DFT results

MgGdAg [#189], (10-10) surface plane, 13.2 Å film | HSE06 (remark: not the ground state) | DOS within ~0.2 eV of EF: 0.658 states/eV per atom | near-EF spin polarization: 26.51 %
MnGaAl2 [#139], (100) surface plane, 7.5 Å film | PBEsol | DOS within ~0.2 eV of EF: 0.541 states/eV per atom | near-EF spin polarization: -3.87 % | maximum atom-resolved spin moment: 2.536 Bohr magnetons
BaAgBi [#187] | vdW-DF2 | DOS within ~0.2 eV of EF: 0.118 states/eV per atom
ScHfAu4 [#123] | r2SCAN+D3(BJ) | DOS within ~0.2 eV of EF: 0.236 states/eV per atom
K2AlF6 [#164], (10-10) surface plane, 9.7 Å film | SG4 (remark: doubtful: a missing or small moment may come from starting with too little spin, or none) | DOS within ~0.2 eV of EF: 1.500 states/eV per atom
MgHf4InN2 [P-6m2] | PBEsol | DOS within ~0.2 eV of EF: 0.414 states/eV per atom | Hill-averaged shear modulus GH: 84.35 GPa | Young's modulus E in the Hill approximation: 209.4 GPa | elastic stiffness constant C11: 260.9 GPa | elastic stiffness constant C12: 63.53 GPa | elastic stiffness constant C13: 89.16 GPa
YMn2Si2 [I4/mmm] | optB86b-vdW | DOS within ~0.2 eV of EF: 0.536 states/eV per atom | near-EF spin polarization: -4.94 % | maximum atom-resolved spin moment: 1.744 Bohr magnetons; vs observed: ordered moment 2.4 μB (for Mn)
V4Cr [R-3m] | LDA | DOS within ~0.2 eV of EF: 1.393 states/eV per atom
Zr2RuPd [#123], (110) surface plane, 9.1 Å film | v2-sregTM | DOS within ~0.2 eV of EF: 0.846 states/eV per atom
B11 TiAg, (101) surface plane, 5.4 Å film | rMS-RPBEl (remark: doubtful) | DOS within ~0.2 eV of EF: 1.076 states/eV per atom
NbRh [#11], (010) surface plane, 13.6 Å film | HSE03 | DOS within ~0.2 eV of EF: 0.776 states/eV per atom
CoNiCu [#129], (100) surface plane, 6.2 Å film | LDA | DOS within ~0.2 eV of EF: 0.927 states/eV per atom | near-EF spin polarization: -59.54 % | maximum atom-resolved spin moment: 1.845 Bohr magnetons